According to hybrid DFT (HSE06), SrZn₂F₆ (#162) has an atomic volume of 14.4 Å³/atom.